Computed values

monoclinic ZrO2 in P21/c, N on O's site next to N on O's site, charge +3, spin 1/2, on the O site with 3 Zr at a mean 2.09 Å and the O site with 3 Zr at a mean 2.09 Å, about C1 symmetry, nucleus: O with 4 Zr at 2.10 to 2.39 Å, 2.72 Å from the atom with the most spin; DFT-HSE06; isotropic ¹⁷O hyperfine coupling a -3.54 MHz; axial ¹⁷O hyperfine coupling b (A∥ = a + 2b) -1.43 MHz; quadrupole coupling eQVzz/h of ¹⁷O 0.65 MHz; field-gradient asymmetry η 0.60; net spin on the atom (in its Voronoi cell) 0.009 electrons; net p spin on the atom (in its PAW sphere) 0.006 electrons